Computed values

When a Pt₃Si(110) slab (#12) (4.5 Å film) is calculated with HISS (remark: doubtful: it includes the strain energy of another functional's geometry), the surface formation energy is 1.60 J/m^2.
When an YTaN₂(010) slab (#62) (4.8 Å film) is calculated with PET-MAD-S 1.6 (machine-learned potential), the surface formation energy is 2.12 J/m^2.
When the (11-20) surface of FrLuS2 (P63/mmc) (9.9 Å film) is calculated with HSE12 (remark: doubtful: it includes the strain energy of another functional's geometry), the surface formation energy is 0.49 J/m^2.
When a Cd₄ZnS₅(112̄0) slab (#160) (6.1 Å film) is calculated with PET-OMat-S+D3(BJ) (machine-learned potential), the surface formation energy is 0.57 J/m^2.
When an In₃PSb₂(010) slab (#8) (13.4 Å film) is calculated with DFT-r2SCAN, the surface formation energy is 0.49 J/m^2.
When a K2NiF4-type Ca₂SiO₄(100) slab (8.9 Å film) is calculated with rigid-ion Morse (force field), the surface formation energy is 1.44 J/m^2.
We ran r2SCAN+SOC on the (110) surface of Sc3AgIn2 (P4/mmm) (9.5 Å film) and found that its surface formation energy is 1.13 J/m^2.
When the (110) surface of ZrCu2In (Fm-3m) (9.0 Å film) is calculated with r2SCAN+SOC, the surface formation energy is 1.58 J/m^2.
When the (101) surface of InTe (I4/mcm) (10.8 Å film) is calculated with MACE-MPA-0 (machine-learned potential), the surface formation energy is 0.28 J/m^2.
We ran DFT-HSE06 on the (001) surface of RhNi3 (Pmmn) (8.8 Å film) (remark: doubtful: it includes the strain energy of another functional's geometry) and found that its surface formation energy is 1.59 J/m^2.
When a Rb₂LiAlF₆(112̄0) slab (#164) (8.8 Å film) is calculated with DFT-PBEsol, the surface formation energy is 0.29 J/m^2.
We ran DFT (LDA) on a La₅PSb₄(001) slab (#139) (15.9 Å film) (remark: doubtful: it includes the strain energy of another functional's geometry) and found that its surface formation energy is 0.64 J/m^2.
We ran r2SCAN+D3(BJ)-ATM on a Nb₂Ir₂In(101) slab (#127) (9.6 Å film) and found that its surface formation energy is 2.48 J/m^2.
We ran DFT-HSE06 on the (100) surface of Ag2Cu7 (C2/m) (15.6 Å film) (remark: doubtful: it includes the strain energy of another functional's geometry) and found that its surface formation energy is 1.17 J/m^2.
When an YbB₆(110) slab (#221) (5.8 Å film) is calculated with PET-OMat-S (machine-learned potential), the surface formation energy is 2.38 J/m^2.
When the (010) surface of Ti6WIr5 (Cmmm) (19.3 Å film) is calculated with PET-OMat-S (machine-learned potential), the surface formation energy is 1.83 J/m^2.
We ran r2SCAN+rVV10 on the (11-20) surface of Co2Pt2Ni3 (R-3m) (3.9 Å film) (remark: doubtful: it includes the strain energy of another functional's geometry) and found that its surface formation energy is 2.47 J/m^2.
We ran DFT (LDA) on a HfAuN(100) slab (#59) (9.2 Å film) (remark: doubtful: it includes the strain energy of another functional's geometry) and found that its surface formation energy is 1.89 J/m^2.
We ran DFT-HSE06 on the (110) surface of Ti4TaAl5 (P2/m) (5.2 Å film) (remark: doubtful: it includes the strain energy of another functional's geometry) and found that its surface formation energy is 2.26 J/m^2.
We ran PET-OMat-S (machine-learned potential) on a Mg₃VRh₄(101̄0) slab (#166) (5.0 Å film) and found that its surface formation energy is 1.77 J/m^2.
We ran DFT-r2SCAN on a KGeTe₃(001) slab (#2) (19.6 Å film) and found that its surface formation energy is 0.28 J/m^2.
We ran PET-OMAD-S (machine-learned potential) on a CaY₄Pt₅(101) slab (#123) (6.8 Å film) and found that its surface formation energy is 1.43 J/m^2.
When a HfTe(112̄0) slab (#187) (7.4 Å film) is calculated with r2SCAN+SOC (remark: doubtful: it includes the strain energy of another functional's geometry), the surface formation energy is 1.03 J/m^2.
When a Ti₃MoN₂(100) slab (#12) (4.2 Å film) is calculated with DFT-HSE06 (remark: doubtful: it includes the strain energy of another functional's geometry), the surface formation energy is 1.69 J/m^2.
When a Ti₈Si(100) slab (#139) (8.6 Å film) is calculated with PET-OMat-S (machine-learned potential), the surface formation energy is 1.87 J/m^2.
We ran DFT (LDA) on a Zr₄CN₃(110) slab (#123) (9.2 Å film) (remark: doubtful: it includes the strain energy of another functional's geometry) and found that its surface formation energy is 1.85 J/m^2.
We ran DFT-r2SCAN on a RhPt₂B(100) slab (#59) (4.2 Å film) and found that its surface formation energy is 2.30 J/m^2.
When a MgYNi₂Si₂(112̄0) slab (#164) (8.1 Å film) is calculated with MACE-MPA-0 (machine-learned potential), the surface formation energy is 1.39 J/m^2.
When a Zr₄TiZn(110) slab (#123) (6.5 Å film) is calculated with MACE-MPA-0 (machine-learned potential), the surface formation energy is 1.44 J/m^2.
When a ScIn₄N₅(010) slab (#8) (5.3 Å film) is calculated with DFT-PBEsol, the surface formation energy is 1.53 J/m^2.
We ran DFT-HSE06 on a SrMnRhGe₂(100) slab (#119) (8.2 Å film) (remark: doubtful: it includes the strain energy of another functional's geometry) and found that its surface formation energy is 1.10 J/m^2.
We ran vdW-DF-cx on a MgLa₂Al(110) slab (#123) (10.7 Å film) (remark: doubtful: it includes the strain energy of another functional's geometry) and found that its surface formation energy is 1.02 J/m^2.